Relaxed structures from a DFT study of B on Ga's site next to Te on As's site in GaAs (F-43m)

They can include metastable forms, forms that only their symmetry keeps from distorting, and reference structures, such as a clean host or a free molecule. Many lattices were held, and may come from another functional. Learned potentials proposed many of the starting structures, and made any amorphous part.

A supercell with the defect (220 As, 1 B and 219 Ga atoms), relaxed in r2SCAN:
440
Lattice="8.5021 17.0043 -14.1698 -17.0042 -14.1703 -8.5019 -5.6681 22.6724 5.6679" pbc="T T T"
As -7.079 4.248 -21.251
Ga -8.5 5.667 -19.837
Ga -5.667 8.5 -19.836
Ga -8.502 11.336 -19.837
As -9.92 4.251 -18.422
As -7.076 7.075 -18.419
As -9.918 9.917 -18.421
As -4.251 9.918 -18.42
As -7.084 12.754 -18.421
As -9.918 15.588 -18.42
Ga -11.335 0.001 -17.003
Ga -8.502 2.834 -17.005
Ga -5.65 5.65 -17.004
Ga -11.337 5.668 -17.005
Ga -8.498 8.499 -17.004
Ga -2.833 8.502 -17.003
Ga -11.336 11.336 -17.003
Ga -5.668 11.336 -17.003
Ga 0 11.336 -17.004
Ga -8.5 14.172 -17.003
Ga -2.834 14.174 -17.002
Ga -11.336 17.004 -17.003
Ga -5.667 17.023 -16.985
Ga -8.502 19.839 -17.001
Ga -11.318 22.674 -16.985
As -12.753 -1.417 -15.587
As -9.918 1.418 -15.586
As -7.085 4.249 -15.588
As -12.752 4.251 -15.586
As -9.92 7.084 -15.589
As -4.25 7.083 -15.588
As -12.754 9.919 -15.587
As -7.085 9.918 -15.587
As -1.417 9.919 -15.586
As -9.918 12.754 -15.588
As -4.251 12.754 -15.587
As 1.416 12.754 -15.586
As -12.755 15.586 -15.588
As -7.084 15.589 -15.585
As -1.419 15.593 -15.583
As 4.25 15.588 -15.588
As -9.92 18.42 -15.587
As -12.753 21.255 -15.585
As -7.085 21.255 -15.584
As -4.26 18.458 -15.549
As -9.882 24.08 -15.548
Ga -11.336 -2.834 -14.169
Ga -8.501 0 -14.17
Ga -11.335 2.835 -14.169
Ga -5.667 2.834 -14.171
Ga -14.171 5.669 -14.169
Ga -8.502 5.668 -14.171
Ga -2.834 5.666 -14.17
Ga -11.336 8.502 -14.17
Ga -5.667 8.501 -14.171
Ga 0.001 8.502 -14.17
Ga -14.172 11.336 -14.17
Ga -8.502 11.336 -14.17
Ga -2.834 11.337 -14.169
Ga 2.833 11.336 -14.17
Ga -11.337 14.171 -14.17
Ga -5.666 14.172 -14.168
Ga -0.001 14.174 -14.168
Ga 5.668 14.171 -14.17
Ga -14.171 17.004 -14.17
Ga -8.502 17.006 -14.17
Ga -2.836 17.016 -14.166
Ga 2.831 17.006 -14.17
Ga -11.334 19.838 -14.17
Ga -0.011 19.842 -14.168
Ga -14.17 22.673 -14.169
Ga -11.324 25.504 -14.166
Ga -8.498 28.33 -14.165
Ga -5.675 19.895 -14.112
Ga -8.445 22.665 -14.111
Ga -2.891 22.68 -14.113
Ga -5.661 25.449 -14.111
As -12.754 -4.252 -12.753
As -9.918 -1.417 -12.753
As -12.753 1.417 -12.753
As -7.083 1.418 -12.754
As -9.917 4.251 -12.752
As -4.252 4.251 -12.754
As -12.753 7.085 -12.752
As -7.086 7.084 -12.755
As -1.417 7.083 -12.755
As -15.596 9.917 -12.762
As -9.919 9.919 -12.753
As -4.251 9.918 -12.753
As 1.417 9.918 -12.752
As -12.753 12.753 -12.752
As -7.085 12.753 -12.754
As -1.417 12.754 -12.753
As 4.249 12.755 -12.753
As -15.587 15.587 -12.752
As -9.919 15.588 -12.753
As -4.25 15.589 -12.753
As 7.086 15.588 -12.754
As -12.753 18.422 -12.754
As -7.085 18.422 -12.753
As 4.25 18.421 -12.754
As -15.587 21.255 -12.753
As -9.919 21.255 -12.752
As 1.414 21.255 -12.755
As 7.086 21.254 -12.753
As -12.752 24.09 -12.754
As -1.419 24.089 -12.752
As 4.251 24.088 -12.753
As -4.251 26.923 -12.752
As 1.416 26.922 -12.754
As -7.084 29.756 -12.752
As 1.408 15.597 -12.75
As -1.452 18.458 -12.744
As -9.881 26.886 -12.743
As -4.411 21.415 -12.592
As -6.924 23.927 -12.591
Ga -5.649 0 -11.353
Ga -14.172 -8.502 -11.336
Ga -11.336 -5.668 -11.336
Ga -14.17 -2.834 -11.336
Ga -8.5 -2.833 -11.336
Ga -11.335 0.001 -11.336
Ga -14.171 2.834 -11.336
Ga -8.5 2.834 -11.334
Ga -11.336 5.668 -11.335
Ga -5.669 5.668 -11.336
Ga -14.173 8.502 -11.338
Ga -8.502 8.502 -11.336
Ga -2.833 8.501 -11.336
Ga -11.335 11.337 -11.335
Ga -5.668 11.336 -11.336
Ga 0 11.336 -11.336
Ga -14.167 14.174 -11.335
Ga -8.501 14.171 -11.336
Ga -2.834 14.172 -11.336
Ga 2.831 14.174 -11.335
Ga -17.004 17.004 -11.335
Ga -11.319 17.023 -11.336
Ga -5.668 17.006 -11.336
Ga -0.017 17.023 -11.336
Ga 5.668 17.005 -11.337
Ga -14.17 19.839 -11.335
Ga 2.832 19.84 -11.337
Ga -8.445 19.895 -11.343
Ga -2.891 19.895 -11.328
Ga -11.335 22.673 -11.336
B -5.667 22.672 -11.335
Ga -0.002 22.672 -11.336
Ga 5.669 22.672 -11.336
Ga -8.444 25.449 -11.329
Ga -2.891 25.449 -11.343
Ga 2.833 25.505 -11.335
Ga -5.667 28.34 -11.334
Ga -0.018 28.323 -11.336
Ga -2.836 31.174 -11.336
As -6.924 21.415 -10.079
As -4.412 23.929 -10.08
As -15.585 -9.92 -9.916
As -12.754 -7.087 -9.92
As -15.587 -4.251 -9.919
As -9.919 -4.252 -9.919
As -12.753 -1.417 -9.92
As -7.076 -1.415 -9.927
As -15.589 1.417 -9.921
As -9.918 1.417 -9.919
As -4.248 1.417 -9.92
As -1.418 4.249 -9.921
As -12.754 4.25 -9.919
As -7.084 4.25 -9.917
As -15.588 7.084 -9.919
As -9.919 7.084 -9.918
As -4.252 7.084 -9.921
As 1.415 7.075 -9.929
As -12.754 9.92 -9.921
As -7.085 9.919 -9.919
As -1.418 9.918 -9.919
As -15.586 12.755 -9.92
As -9.918 12.754 -9.918
As -4.251 12.753 -9.92
As 1.417 12.754 -9.919
As -12.744 15.597 -9.92
As -7.087 15.589 -9.92
As -1.418 15.589 -9.92
As 4.252 15.588 -9.918
As -15.587 18.42 -9.918
As -4.252 18.423 -9.92
As 1.416 18.423 -9.918
As -9.884 18.457 -9.929
As -12.752 21.255 -9.919
As -1.419 21.255 -9.919
As 4.25 21.255 -9.921
As -9.917 24.089 -9.921
As 1.415 24.089 -9.919
As -7.084 26.922 -9.919
As -1.454 26.887 -9.929
As 4.251 26.923 -9.921
As 1.407 29.748 -9.922
As -4.25 29.756 -9.917
As -1.418 32.591 -9.921
As 4.249 32.589 -9.919
As 1.416 35.425 -9.919
Ga -5.661 19.895 -8.558
Ga -8.445 22.68 -8.559
Ga -2.892 22.665 -8.559
Ga -5.675 25.45 -8.559
Ga -17.001 -14.17 -8.5
Ga -17.004 -8.502 -8.501
Ga -14.171 -5.668 -8.501
Ga -17.003 -2.833 -8.501
Ga -11.336 -2.834 -8.502
Ga -14.17 0.001 -8.503
Ga -8.498 0.001 -8.505
Ga -17.005 2.834 -8.503
Ga -11.336 2.834 -8.502
Ga -5.667 2.833 -8.501
Ga -14.17 5.668 -8.502
Ga -8.502 5.668 -8.501
Ga -2.834 5.668 -8.503
Ga -17.005 8.503 -8.502
Ga -11.337 8.502 -8.502
Ga -5.668 8.502 -8.502
Ga 0 8.499 -8.505
Ga -14.169 11.337 -8.502
Ga -8.501 11.337 -8.501
Ga -2.834 11.336 -8.502
Ga 2.834 11.336 -8.502
Ga -17.005 14.17 -8.502
Ga -11.334 14.174 -8.502
Ga -5.669 14.171 -8.504
Ga 0 14.172 -8.503
Ga -14.168 17.005 -8.501
Ga -8.5 17.015 -8.505
Ga -2.835 17.006 -8.503
Ga 2.834 17.006 -8.502
Ga -11.326 19.842 -8.505
Ga -0.002 19.839 -8.501
Ga 2.833 22.673 -8.503
Ga -0.011 25.504 -8.505
Ga -2.836 28.33 -8.504
Ga 2.832 28.339 -8.503
Ga -0.002 31.173 -8.503
Ga 2.835 34.009 -8.502
As -12.749 -9.924 -7.08
As -15.587 -7.087 -7.083
As -9.92 -7.086 -7.087
As -18.421 -4.251 -7.085
As -12.753 -4.25 -7.084
As -15.586 -1.416 -7.084
As -9.917 -1.416 -7.087
As -18.42 1.417 -7.083
As -12.754 1.417 -7.086
As -7.084 1.418 -7.084
As -15.589 4.251 -7.087
As -9.92 4.25 -7.085
As -4.251 4.25 -7.082
As -18.421 7.085 -7.085
As -12.754 7.084 -7.085
As -7.086 7.084 -7.084
As -1.418 7.084 -7.087
As -15.587 9.92 -7.086
As -9.919 9.919 -7.085
As -4.251 9.919 -7.085
As 1.416 9.917 -7.087
As -18.422 12.753 -7.085
As -12.752 12.754 -7.085
As -7.084 12.754 -7.084
As -1.417 12.754 -7.087
As -15.587 15.585 -7.084
As -9.916 15.592 -7.087
As -4.253 15.589 -7.088
As 1.418 15.588 -7.085
As -12.749 18.424 -7.087
As -1.418 18.42 -7.085
As -7.077 18.456 -7.122
As -9.883 21.265 -7.122
As -4.253 21.255 -7.087
As 1.415 21.256 -7.086
As -7.085 24.089 -7.088
As -1.455 24.081 -7.122
As -4.26 26.886 -7.123
As 1.413 26.92 -7.088
As -1.419 29.752 -7.086
As 1.416 32.59 -7.087
Ga -11.336 -5.668 -5.668
Ga -14.169 -2.83 -5.664
Ga -8.502 -2.834 -5.668
Ga -17.002 0.001 -5.666
Ga -11.336 0.002 -5.667
Ga -5.667 0 -5.667
Ga -19.838 2.835 -5.666
Ga -14.171 2.835 -5.668
Ga -8.504 2.834 -5.665
Ga -2.833 2.835 -5.666
Ga -17.004 5.668 -5.668
Ga -11.337 5.667 -5.668
Ga -5.671 5.668 -5.664
Ga -0.001 5.668 -5.669
Ga -19.837 8.503 -5.665
Ga -14.171 8.501 -5.668
Ga -8.502 8.502 -5.666
Ga -2.834 8.502 -5.668
Ga 2.834 8.502 -5.668
Ga -17.004 11.335 -5.666
Ga -11.336 11.337 -5.667
Ga -5.668 11.337 -5.667
Ga -0.001 11.336 -5.668
Ga -14.17 14.167 -5.664
Ga -8.501 14.173 -5.668
Ga -2.836 14.172 -5.669
Ga 2.835 14.172 -5.668
Ga -11.335 17.006 -5.668
Ga -5.669 17.022 -5.687
Ga 0 17.004 -5.668
Ga -8.499 19.841 -5.679
Ga -2.834 19.839 -5.67
Ga -5.668 22.673 -5.67
Ga -0.018 22.674 -5.686
Ga -8.502 25.507 -5.671
Ga -2.837 25.504 -5.679
Ga -5.667 28.322 -5.686
Ga 0 28.34 -5.668
Ga -2.834 31.173 -5.668
Ga -0.001 34.009 -5.668
As -9.92 -4.25 -4.25
As -7.086 -1.416 -4.251
As -12.754 4.25 -4.252
As 1.416 7.084 -4.253
As -12.753 9.917 -4.251
As -7.085 9.919 -4.251
As -1.417 9.919 -4.251
As -9.918 12.755 -4.251
As -4.251 12.754 -4.251
As 1.417 12.754 -4.253
As -12.753 15.587 -4.252
As -7.083 15.597 -4.26
As -1.419 15.587 -4.253
As -9.917 18.424 -4.255
As -4.253 18.423 -4.254
As 1.416 18.421 -4.252
As -7.085 21.255 -4.252
As -1.42 21.255 -4.253
As -4.251 24.09 -4.254
As -1.42 26.921 -4.257
As -1.418 32.59 -4.251
As -12.754 -1.406 -4.241
As -15.586 1.419 -4.248
As -9.923 1.42 -4.247
As -4.251 1.418 -4.25
As -18.42 4.251 -4.248
As -7.095 4.252 -4.241
As -1.416 4.251 -4.249
As -21.245 7.084 -4.241
As -15.588 7.085 -4.25
As -9.922 7.084 -4.25
As -4.251 7.084 -4.25
As -18.417 9.917 -4.245
As -15.586 12.744 -4.243
Ga -5.669 -2.833 -2.834
Ga -8.504 0.002 -2.833
Ga -2.834 0.001 -2.833
Ga -11.34 2.837 -2.824
Ga -5.671 2.834 -2.832
Ga 0.002 2.835 -2.832
Ga -14.17 5.668 -2.833
Ga -8.521 5.668 -2.816
Ga -2.834 5.668 -2.833
Ga -17.001 8.5 -2.822
Ga -11.337 8.502 -2.832
Ga -5.669 8.501 -2.833
Ga 0 8.502 -2.834
Ga -19.836 11.335 -2.831
Ga -14.171 11.318 -2.816
Ga -8.501 11.337 -2.834
Ga -2.834 11.337 -2.833
Ga -17.005 14.168 -2.833
Ga -11.337 14.17 -2.834
Ga -5.667 14.174 -2.836
Ga -0.001 14.171 -2.835
Ga -14.17 17.004 -2.834
Ga -8.501 17.006 -2.836
Ga -2.836 17.005 -2.836
Ga -11.335 19.839 -2.836
Ga -5.669 19.839 -2.835
Ga 0 19.839 -2.835
Ga -8.5 22.673 -2.834
Ga -2.836 22.674 -2.835
Ga -5.668 25.505 -2.835
Ga 0 25.507 -2.836
Ga -2.835 28.339 -2.836
As -7.091 1.42 -1.415
As -1.415 1.417 -1.416
As -9.956 4.26 -1.383
As -4.252 4.25 -1.417
As -12.754 7.085 -1.415
As -7.087 7.084 -1.415
As -1.417 7.084 -1.416
As -15.577 9.882 -1.379
As -9.919 9.92 -1.419
As -4.251 9.919 -1.417
As -12.755 12.752 -1.417
As -7.084 12.755 -1.418
As -1.416 12.754 -1.416
As -9.919 15.587 -1.418
As -4.25 15.588 -1.416
As -12.753 18.421 -1.418
As -7.085 18.421 -1.416
As -1.419 18.421 -1.42
As -9.918 21.256 -1.417
As -4.251 21.255 -1.417
As -7.084 24.09 -1.416
As -1.417 24.09 -1.419
As -4.252 26.923 -1.419
As -1.418 29.756 -1.419
Ga -2.834 2.834 0
Ga -5.668 5.667 0.001
Ga -8.504 8.502 0
Ga -2.834 8.502 0.001
Ga -11.337 11.335 -0.001
Ga -5.667 11.337 0.001
Ga -14.172 14.17 0
Ga -8.503 14.17 0
Ga -2.833 14.171 0.002
Ga -11.336 17.004 -0.001
Ga -5.668 17.005 0.001
Ga -8.502 19.838 0.001
Ga -2.834 19.838 0
Ga -5.667 22.673 0.001
Ga -2.834 25.507 -0.001
As -9.922 12.752 1.416
As -4.25 12.753 1.418
As -12.754 15.587 1.415
As -7.086 15.586 1.417
As -9.92 18.421 1.417
As -4.251 18.421 1.418
As -7.083 21.256 1.419
As -4.25 24.09 1.419
Ga -2.833 11.337 2.835
Ga -5.671 14.167 2.834
Ga -8.502 17.004 2.834
Ga -5.665 19.839 2.838

A supercell with the defect (219 As, 220 Ga and 1 Te atoms, charge +1), relaxed in r2SCAN:
440
Lattice="8.5021 17.0043 -14.1698 -17.0042 -14.1703 -8.5019 -5.6681 22.6724 5.6679" pbc="T T T"
As -7.069 4.277 -21.226
Ga -8.509 5.687 -19.819
Ga -5.669 8.505 -19.835
Ga -8.503 11.337 -19.837
As -9.921 4.252 -18.419
As -7.083 7.091 -18.414
As -9.92 9.919 -18.421
As -4.251 9.919 -18.42
As -7.085 12.753 -18.421
As -9.918 15.587 -18.421
Ga -11.338 0.001 -17
Ga -8.506 2.838 -16.998
Ga -11.339 5.671 -17.001
Ga -5.668 5.67 -17
Ga -8.504 8.506 -17
Ga -2.834 8.503 -17.003
Ga -11.337 11.337 -17.003
Ga -5.668 11.337 -17.003
Ga -0.001 11.336 -17.004
Ga -8.501 14.17 -17.003
Ga -2.834 14.17 -17.003
Ga -11.332 16.998 -17
Ga -5.664 17.001 -17.001
Ga -8.483 19.819 -16.995
Ga -11.205 22.541 -16.872
As -12.753 -1.418 -15.587
As -9.919 1.417 -15.586
As -12.753 4.251 -15.586
As -7.085 4.251 -15.588
As -9.92 7.085 -15.588
As -4.25 7.085 -15.587
As -12.753 9.919 -15.587
As -7.085 9.919 -15.586
As -1.417 9.919 -15.586
As -9.919 12.753 -15.588
As -4.251 12.753 -15.587
As 1.417 12.753 -15.586
As -12.754 15.587 -15.587
As -7.084 15.587 -15.587
As -1.416 15.588 -15.586
As 4.242 15.588 -15.588
As -9.918 18.418 -15.585
As -4.25 18.421 -15.586
As -12.768 21.227 -15.559
As -7.083 21.253 -15.585
As -9.891 24.104 -15.558
Ga -11.336 -2.834 -14.169
Ga -8.502 0.001 -14.168
Ga -11.336 2.836 -14.168
Ga -5.668 2.834 -14.169
Ga -14.17 5.669 -14.169
Ga -8.503 5.669 -14.169
Ga -2.834 5.668 -14.169
Ga -11.336 8.503 -14.169
Ga -5.668 8.502 -14.169
Ga 0 8.502 -14.169
Ga -14.17 11.337 -14.17
Ga -8.502 11.337 -14.169
Ga -2.835 11.336 -14.169
Ga 2.831 11.334 -14.17
Ga -11.335 14.17 -14.169
Ga -5.667 14.17 -14.169
Ga -0.001 14.171 -14.169
Ga 5.647 14.173 -14.172
Ga -14.17 17.001 -14.168
Ga -8.499 17.001 -14.166
Ga -2.833 17.004 -14.168
Ga 2.828 17.008 -14.166
Ga -11.328 19.819 -14.151
Ga -5.665 19.835 -14.166
Ga -0.001 19.839 -14.169
Ga -8.483 22.665 -14.15
Ga -2.833 22.672 -14.169
Ga -5.665 25.506 -14.167
Ga -8.501 28.342 -14.168
Ga -14.167 22.675 -14.148
Ga -11.338 25.503 -14.148
Ga 8.371 17.135 -14.039
As -12.754 -4.252 -12.753
As -9.919 -1.417 -12.753
As -12.752 1.417 -12.753
As -7.085 1.418 -12.752
As -9.918 4.251 -12.752
As -4.252 4.251 -12.754
As -12.753 7.084 -12.753
As -7.086 7.084 -12.754
As -1.417 7.084 -12.753
As -15.587 9.919 -12.753
As -9.919 9.919 -12.753
As -4.252 9.918 -12.753
As 1.417 9.918 -12.752
As -12.753 12.754 -12.753
As -7.085 12.753 -12.754
As -1.417 12.753 -12.753
As 4.249 12.751 -12.751
As -15.587 15.587 -12.752
As -9.92 15.587 -12.753
As -4.25 15.587 -12.753
As 1.417 15.587 -12.752
As -7.084 18.42 -12.752
As -1.416 18.421 -12.752
As 4.248 18.422 -12.753
As -15.589 21.253 -12.751
As -9.918 21.253 -12.75
As -4.251 21.255 -12.752
As 1.416 21.255 -12.754
As 7.084 21.257 -12.752
As -1.417 24.089 -12.753
As 4.251 24.089 -12.753
As -9.916 26.925 -12.751
As -4.25 26.925 -12.752
As 1.417 26.924 -12.754
As -7.084 29.757 -12.752
As 7.058 15.573 -12.726
As -12.756 18.415 -12.748
As -12.752 24.089 -12.744
As -7.079 24.091 -12.747
Ga -14.167 -8.496 -11.34
Ga -11.335 -5.667 -11.336
Ga -14.17 -2.834 -11.336
Ga -8.502 -2.834 -11.336
Ga -11.336 0.001 -11.336
Ga -5.668 0 -11.336
Ga -14.17 2.834 -11.336
Ga -8.502 2.835 -11.335
Ga -11.336 5.669 -11.335
Ga -5.669 5.668 -11.336
Ga -14.167 8.504 -11.339
Ga -8.502 8.502 -11.336
Ga -2.834 8.502 -11.336
Ga -11.335 11.337 -11.336
Ga -5.668 11.337 -11.336
Ga -0.001 11.336 -11.336
Ga -14.168 14.171 -11.336
Ga -8.501 14.17 -11.336
Ga -2.834 14.171 -11.335
Ga 2.831 14.171 -11.334
Ga -17.004 17.004 -11.335
Ga -11.334 17.001 -11.332
Ga -5.667 17.003 -11.334
Ga 0 17.005 -11.335
Ga 5.649 17.012 -11.318
Ga -14.169 19.836 -11.332
Ga -8.499 19.835 -11.333
Ga -2.833 19.838 -11.335
Ga 2.831 19.841 -11.333
Ga -11.332 22.669 -11.329
Ga -5.664 22.67 -11.332
Ga 0 22.672 -11.335
Ga 5.666 22.675 -11.333
Ga -8.5 25.506 -11.332
Ga -2.833 25.506 -11.335
Ga 2.834 25.507 -11.335
Ga -5.667 28.341 -11.335
Ga -0.001 28.34 -11.337
Ga -2.838 31.171 -11.338
As -15.587 -9.91 -9.919
As -12.754 -7.086 -9.92
As -15.587 -4.251 -9.919
As -9.92 -4.252 -9.919
As -12.753 -1.417 -9.92
As -7.086 -1.417 -9.92
As -15.588 1.417 -9.92
As -9.918 1.417 -9.919
As -4.251 1.418 -9.919
As -12.753 4.25 -9.92
As -7.084 4.251 -9.918
As -1.418 4.251 -9.92
As -15.581 7.082 -9.925
As -9.92 7.084 -9.918
As -4.252 7.084 -9.92
As 1.416 7.085 -9.92
As -12.753 9.92 -9.919
As -7.085 9.919 -9.919
As -1.417 9.918 -9.919
As -15.587 12.754 -9.919
As -9.919 12.754 -9.918
As -4.251 12.753 -9.92
As 1.417 12.753 -9.919
As -12.753 15.586 -9.917
As -7.086 15.587 -9.92
As -1.416 15.587 -9.919
As 4.246 15.586 -9.912
As -15.588 18.42 -9.918
As -9.92 18.42 -9.92
As -4.251 18.421 -9.919
As 1.418 18.421 -9.918
As -12.754 21.255 -9.919
As -7.085 21.254 -9.918
As -1.417 21.255 -9.918
As 4.25 21.255 -9.92
As -9.918 24.09 -9.92
As -4.25 24.09 -9.918
As 1.417 24.089 -9.919
As -7.084 26.924 -9.919
As -1.417 26.924 -9.918
As 4.251 26.924 -9.92
As -4.251 29.757 -9.918
As 1.416 29.757 -9.919
As -1.424 32.585 -9.918
As 4.251 32.582 -9.918
As 1.39 35.398 -9.904
Ga -17.008 -8.496 -8.498
Ga -14.17 -5.667 -8.502
Ga -17.004 -2.834 -8.501
Ga -11.336 -2.834 -8.502
Ga -14.17 0 -8.503
Ga -8.502 0 -8.502
Ga -17.004 2.833 -8.503
Ga -11.336 2.834 -8.502
Ga -5.668 2.835 -8.502
Ga -14.167 5.669 -8.504
Ga -8.502 5.668 -8.501
Ga -2.835 5.669 -8.503
Ga -16.986 8.509 -8.52
Ga -11.335 8.503 -8.502
Ga -5.668 8.502 -8.502
Ga 0 8.503 -8.502
Ga -14.167 11.339 -8.505
Ga -8.502 11.337 -8.502
Ga -2.834 11.337 -8.502
Ga 2.834 11.336 -8.501
Ga -17.001 14.173 -8.504
Ga -11.335 14.171 -8.502
Ga -5.668 14.17 -8.502
Ga 0 14.171 -8.502
Ga -14.169 17.005 -8.501
Ga -8.502 17.004 -8.502
Ga -2.834 17.004 -8.502
Ga 2.831 17.006 -8.498
Ga -11.336 19.837 -8.501
Ga -5.667 19.838 -8.502
Ga 0 19.839 -8.501
Ga -8.501 22.672 -8.501
Ga -2.834 22.673 -8.501
Ga 2.833 22.673 -8.501
Ga -5.667 25.507 -8.502
Ga 0 25.507 -8.502
Ga -2.834 28.341 -8.502
Ga 2.834 28.34 -8.502
Ga -0.002 31.172 -8.502
Ga 2.838 33.987 -8.504
As -12.751 -9.918 -7.082
As -15.587 -7.086 -7.084
As -9.92 -7.086 -7.086
As -18.421 -4.251 -7.085
As -12.753 -4.251 -7.085
As -15.586 -1.417 -7.085
As -9.919 -1.417 -7.086
As -18.418 1.415 -7.086
As -12.754 1.416 -7.087
As -7.085 1.418 -7.085
As -15.586 4.248 -7.088
As -9.92 4.25 -7.085
As -4.25 4.251 -7.084
As -18.394 7.069 -7.112
As -12.754 7.084 -7.086
As -7.085 7.085 -7.084
As -1.418 7.085 -7.086
As -15.585 9.92 -7.087
As -9.919 9.919 -7.085
As -4.251 9.919 -7.085
As 1.416 9.918 -7.085
As -18.421 12.755 -7.087
As -12.752 12.754 -7.085
As -7.085 12.754 -7.084
As -1.417 12.753 -7.086
As -15.588 15.587 -7.085
As -9.918 15.587 -7.084
As -4.252 15.587 -7.086
As 1.417 15.587 -7.084
As -12.754 18.421 -7.084
As -7.086 18.421 -7.086
As -1.417 18.421 -7.085
As -9.919 21.255 -7.085
As -4.252 21.255 -7.085
As 1.416 21.255 -7.084
As -7.085 24.09 -7.086
As -1.417 24.09 -7.085
As -4.251 26.924 -7.085
As 1.417 26.924 -7.084
As -1.417 29.757 -7.083
As 1.415 32.589 -7.084
Ga -19.708 8.633 -5.799
Ga -11.336 -5.668 -5.668
Ga -14.17 -2.834 -5.667
Ga -8.503 -2.834 -5.668
Ga -17.002 -0.003 -5.667
Ga -11.336 0 -5.668
Ga -5.671 0 -5.669
Ga -19.84 2.812 -5.664
Ga -14.167 2.832 -5.667
Ga -8.503 2.834 -5.668
Ga -2.835 2.836 -5.668
Ga -16.983 5.67 -5.665
Ga -11.335 5.668 -5.668
Ga -5.668 5.669 -5.668
Ga 0 5.671 -5.67
Ga -14.164 8.506 -5.671
Ga -8.502 8.502 -5.668
Ga -2.834 8.503 -5.668
Ga 2.835 8.503 -5.668
Ga -11.335 11.337 -5.669
Ga -5.668 11.336 -5.668
Ga 0 11.337 -5.668
Ga -16.986 11.355 -5.675
Ga -14.167 14.173 -5.67
Ga -8.502 14.17 -5.668
Ga -2.834 14.17 -5.669
Ga 2.834 14.171 -5.668
Ga -11.336 17.004 -5.668
Ga -5.669 17.004 -5.669
Ga 0 17.004 -5.668
Ga -8.502 19.838 -5.669
Ga -2.834 19.838 -5.669
Ga -5.668 22.672 -5.669
Ga 0 22.673 -5.668
Ga -8.502 25.507 -5.669
Ga -2.833 25.507 -5.669
Ga -5.668 28.341 -5.668
Ga 0.001 28.341 -5.668
Ga -2.834 31.175 -5.667
Ga -0.001 34.007 -5.667
As -9.919 -4.251 -4.251
As -12.752 -1.417 -4.251
As -7.085 -1.416 -4.252
As -15.58 1.41 -4.252
As -9.92 1.417 -4.252
As -4.253 1.419 -4.253
As -18.393 4.223 -4.265
As -12.754 4.25 -4.253
As -7.086 4.251 -4.252
As -1.419 4.254 -4.253
Te -21.255 7.085 -4.251
As -15.578 7.084 -4.251
As -9.92 7.084 -4.251
As -4.251 7.085 -4.251
As 1.416 7.085 -4.252
As -12.753 9.92 -4.252
As -7.085 9.919 -4.251
As -1.417 9.919 -4.251
As -15.582 12.759 -4.25
As -9.919 12.753 -4.251
As -4.25 12.753 -4.251
As 1.418 12.753 -4.252
As -12.753 15.587 -4.251
As -7.084 15.587 -4.25
As -1.417 15.587 -4.252
As -9.919 18.421 -4.251
As -4.251 18.42 -4.252
As 1.417 18.42 -4.251
As -7.085 21.256 -4.251
As -1.417 21.254 -4.251
As -4.251 24.09 -4.252
As -1.417 26.924 -4.251
As -1.417 32.591 -4.25
As -18.394 9.945 -4.236
Ga -5.674 -2.837 -2.837
Ga -8.503 0 -2.834
Ga -2.856 -0.002 -2.832
Ga -11.336 2.833 -2.833
Ga -5.672 2.836 -2.833
Ga 0.003 2.856 -2.831
Ga -14.164 5.664 -2.83
Ga -8.502 5.668 -2.834
Ga -2.836 5.672 -2.833
Ga -16.983 8.499 -2.836
Ga -11.335 8.502 -2.834
Ga -5.668 8.503 -2.833
Ga 0 8.503 -2.834
Ga -14.167 11.338 -2.835
Ga -8.502 11.336 -2.834
Ga -2.834 11.337 -2.834
Ga -19.841 11.357 -2.836
Ga -17.003 14.173 -2.835
Ga -11.337 14.169 -2.835
Ga -5.669 14.167 -2.837
Ga 0 14.17 -2.835
Ga -14.17 17.004 -2.835
Ga -8.505 17.002 -2.836
Ga -2.835 17.003 -2.837
Ga -11.339 19.837 -2.837
Ga -5.672 19.835 -2.84
Ga 0.002 19.839 -2.837
Ga -8.504 22.672 -2.837
Ga -2.83 22.676 -2.84
Ga -5.668 25.508 -2.838
Ga 0.003 25.509 -2.837
Ga -2.832 28.344 -2.837
As -7.086 1.417 -1.418
As -1.444 1.445 -1.433
As -9.92 4.251 -1.419
As -4.258 4.257 -1.419
As -12.753 7.085 -1.417
As -7.086 7.085 -1.417
As -1.417 7.085 -1.417
As -15.585 9.921 -1.414
As -9.919 9.919 -1.418
As -4.251 9.919 -1.417
As -12.754 12.753 -1.417
As -7.085 12.753 -1.417
As -1.415 12.753 -1.417
As -9.92 15.586 -1.418
As -4.249 15.581 -1.423
As -12.754 18.421 -1.417
As -7.086 18.42 -1.418
As -1.416 18.419 -1.42
As -9.925 21.257 -1.423
As -4.25 21.255 -1.426
As -7.087 24.092 -1.419
As -1.416 24.091 -1.42
As -4.253 26.929 -1.424
As -1.418 29.757 -1.417
Ga -2.853 2.853 0.007
Ga -5.671 5.672 0.002
Ga -8.502 8.502 0
Ga -2.835 8.503 0.001
Ga -11.336 11.336 -0.001
Ga -5.669 11.336 -0.001
Ga -14.171 14.171 0
Ga -8.505 14.167 -0.003
Ga -2.834 14.168 -0.001
Ga -11.339 17.002 -0.003
Ga -5.675 16.986 -0.018
Ga -8.52 19.831 -0.018
Ga -2.837 19.841 -0.021
Ga -5.665 22.67 -0.022
Ga -2.828 25.525 -0.019
As -9.92 12.753 1.416
As -4.25 12.753 1.416
As -12.754 15.587 1.416
As -7.086 15.585 1.416
As -9.922 18.42 1.416
As -4.235 18.393 1.391
As -7.112 21.27 1.389
As -4.266 24.117 1.39
Ga -5.799 19.708 2.703
Ga -2.834 11.336 2.834
Ga -5.672 14.164 2.831
Ga -8.52 16.986 2.827
